Calculated properties

Au$_2$Se$_3$Si (Cc, No. 9)
functional: PBEsol
⟨d$_{NN}$⟩ (Au site, 4-fold coordination): 2.657 Å

AuHg2GaSe3S (Cm)
functional: r2SCAN
⟨d$_{NN}$⟩ (Au site, 4-fold coordination): 2.685 Å